With PBE, we obtain for the neutral O interstitial in Cs4I3Br (space group Im-3m, cubic) (32-atom supercell, referenced to the pure elements) a formation enthalpy of 0.40 eV.
Calculations on neutral Ga on the S site in a sheet of gallium(II) sulfide (supercell size: 36 atoms, chemical potential limit: S-rich) with r²SCAN+rVV10 (remark: doubtful: it includes the strain energy of another functional's geometry) yield a formation enthalpy of 5.40 eV.
With MACE-MPA-0 (machine-learned potential), we obtain for a neutral Li-on-Sb antisite in LiPd2Sb (space group Fm-3m) (32-atom cell, from the pure elements) a formation enthalpy of 0.67 eV.
Calculations on a neutral vacant As site in rock-salt scandium arsenide (supercell size: 32 atoms, chemical potential limit: Sc-rich) with SevenNet-0 (machine-learned potential) yield a formation enthalpy of -0.15 eV.
Calculations on the neutral Li interstitial in cubic aluminum fluoride (supercell size: 32 atoms, chemical potential limit: F-rich) with revPBE (remark: doubtful: it includes the strain energy of another functional's geometry) yield a formation enthalpy of 2.69 eV.
Calculations on neutral Pb on the Si site in PbSiGe2 (space group R3m, rhombohedral) (28-atom supercell, referenced to the pure elements) with revPBE (remark: doubtful: it includes the strain energy of another functional's geometry) yield a formation enthalpy of 0.70 eV.
Calculations on neutral interstitial Te in Pt3Se4Te2 (space group P-3m1, trigonal) (36-atom supercell, referenced to the pure elements) with vdW-DF2 (remark: doubtful: it includes the strain energy of another functional's geometry) yield a formation enthalpy of 7.63 eV.
With r²SCAN+rVV10, we obtain for a neutral O vacancy (site 2 of 16) in Ba3SrMo4O16 (space group P1) (24-atom cell, from the pure elements) a formation enthalpy of 5.35 eV.
With LDA, we obtain for a neutral vacant O site (next to 1 Mo and 1 Ti) in Ba2TiMoO6 (space group P4/mmm, tetragonal) (30-atom supercell, referenced to the pure elements) (remark: doubtful: it includes the strain energy of another functional's geometry) a formation enthalpy of 6.16 eV.
Calculations on a neutral vacant N site in B1 zirconium nitride (supercell size: 32 atoms, chemical potential limit: Zr-rich) with rev-vdW-DF2 (remark: doubtful: it includes the strain energy of another functional's geometry) yield a formation enthalpy of -0.26 eV.
Calculations on a neutral vacant W site in W2MoSi6 (space group C222, orthorhombic) (36-atom supercell, referenced to the pure elements) with PBE (remark: doubtful: it includes the strain energy of another functional's geometry) yield a formation enthalpy of 2.19 eV.
With PBE, we obtain for the neutral Li interstitial in MgZnO2 (space group Cm, monoclinic) (36-atom supercell, referenced to the pure elements) a formation enthalpy of 0.62 eV.
With PBEsol, we obtain for a neutral vacant In site in ScCu2InO4 (space group P-3m1, trigonal) (biaxially strained by -1% in the (0001) plane, supercell of 32 atoms, pure-element chemical potentials) a formation enthalpy of 5.87 eV.
With PBE+D3(BJ), we obtain for a neutral Sb interstitial in BiSb3Se6 (space group Cm) (30-atom cell, from the pure elements) a formation enthalpy of 2.12 eV.
With PBEsol, we obtain for neutral Mg on the Al site in Mg2AlN2I (space group I-4m2, tetragonal) (30-atom supercell, referenced to the pure elements) a formation enthalpy of 0.91 eV.
Calculations on neutral interstitial H in gamma-zirconium monohydride (supercell size: 32 atoms, chemical potential limit: Zr-rich) with r2SCAN yield a formation enthalpy of 0.16 eV.
Calculations on a neutral vacant Ba site in Ba2Mg (space group I4/mcm, tetragonal) (supercell size: 24 atoms, chemical potential limit: Ba-rich) with PBEsol yield a formation enthalpy of 0.95 eV.
With r²SCAN+rVV10, we obtain for a neutral vacant Ge site (site 4 of 4) in SnSi4CGe4 (space group Cm, monoclinic) (30-atom supercell, referenced to the pure elements) (remark: doubtful: it includes the strain energy of another functional's geometry) a formation enthalpy of 2.18 eV.
With PBE, we obtain for a neutral Si-on-Ni antisite in CoNi2Si6 (space group P-3m1) (36-atom cell, from the pure elements) (remark: doubtful) a formation enthalpy of 3.02 eV.
With PBEsol, we obtain for neutral As on the In site (next to 3 As and 1 P) in InGaPAs (space group P1, triclinic) (24-atom supercell, referenced to the pure elements) (remark: doubtful: it includes the strain energy of another functional's geometry) a formation enthalpy of 1.52 eV.
With PBEsol, we obtain for a neutral vacant Te site (site 1 of 6) in CdZn5Te6 (space group P1, triclinic) (24-atom supercell, referenced to the pure elements) a formation enthalpy of 3.04 eV.
Calculations on a neutral vacant Br site in tetragonal bismuth oxybromide (24-atom supercell, referenced to the pure elements) with LDA yield a formation enthalpy of 3.21 eV.
Calculations on a neutral vacant Se site in a sheet of HfSSe (36-atom supercell, referenced to the pure elements) with PBE yield a formation enthalpy of 2.92 eV.
Calculations on a neutral vacant N site in nitratine (sodium nitrate) (space group R-3c, rhombohedral) (30-atom supercell, referenced to the pure elements) with PET-OMat-S (machine-learned potential) yield a formation enthalpy of 2.86 eV.
With PBEsol, we obtain for a neutral vacant P site (5-fold site) in orthorhombic tungsten diphosphide (supercell size: 36 atoms, chemical potential limit: W-rich) a formation enthalpy of 2.76 eV.
With SevenNet-l3i5 (machine-learned potential), we obtain for a neutral O vacancy (site 2 of 3) in NaLiTaNbO6 (space group C2) (30-atom cell, from the pure elements) a formation enthalpy of 5.58 eV.
With PET-OMAD-S+D3(BJ) (machine-learned potential), we obtain for a neutral vacant Cu site in copper diphosphide (space group P2_1/c, monoclinic) (supercell size: 24 atoms, chemical potential limit: P-rich) a formation enthalpy of 0.32 eV.
Calculations on a neutral Ru vacancy in B2 RuAl (space group Pm-3m) (32-atom cell, Ru-rich) with SevenNet-l3i5 (machine-learned potential) yield a formation enthalpy of 1.05 eV.
With PET-MAD-S 1.6 (machine-learned potential), we obtain for a neutral vacant La site in lanthanum hexaboride (space group Pm-3m, cubic) (supercell size: 28 atoms, chemical potential limit: La-rich) a formation enthalpy of 4.48 eV.
With LDA, we obtain for a neutral N vacancy in Nb3CN2 (space group P-6m2) (24-atom cell, from the pure elements) (remark: doubtful: it includes the strain energy of another functional's geometry) a formation enthalpy of 4.38 eV.
With PBEsol, we obtain for a neutral vacant Al site in AlInPSb (space group Pmm2, orthorhombic) (32-atom supercell, referenced to the pure elements) a formation enthalpy of 2.65 eV.
With PBE, we obtain for a neutral vacant Si site in TaTiSi2 (space group Cmmm, orthorhombic) (32-atom supercell, referenced to the pure elements) a formation enthalpy of 1.96 eV.